With DFT-r2SCAN, we obtain for amorphous Fe30Co27Cr27Nb16 (remark: a learned potential made the glass; some cells are partly ordered; this method failed its lab check) a vibrational thermal conductivity at 300 K of 0.82 W/(m K).

With DFT-r2SCAN, we obtain for Fe45Co28B15Zr12 glass (remark: a learned potential made the glass; this method failed its lab check) a vibrational thermal conductivity at 300 K of 0.80 W/(m K).

Calculations on Fe73B16Ta11 glass with DFT-r2SCAN (remark: a learned potential made the glass; this method failed its lab check) yield a vibrational thermal conductivity at 300 K of 0.71 W/(m K).

Calculations on Co76B13Zr11 glass with DFT-r2SCAN (remark: a learned potential made the glass; this method failed its lab check) yield a vibrational thermal conductivity at 300 K of 0.81 W/(m K).

With DFT-r2SCAN, we obtain for Cu55Fe21Al19P5 glass (remark: a learned potential made the glass; some cells are partly ordered; this method failed its lab check) a vibrational thermal conductivity at 300 K of 0.74 W/(m K).

With DFT-r2SCAN, we obtain for Fe48B30Co22 glass (remark: a learned potential made the glass; this method failed its lab check) a vibrational thermal conductivity at 300 K of 0.92 W/(m K).

With DFT-r2SCAN, we obtain for amorphous Fe70P18Si7B5 (remark: a learned potential made the glass; this method failed its lab check) a vibrational thermal conductivity at 300 K of 0.81 W/(m K).

With DFT-r2SCAN, we obtain for Ni71Nb29 glass (remark: a learned potential made the glass; some cells are partly ordered; this method failed its lab check) a vibrational thermal conductivity at 300 K of 0.85 W/(m K).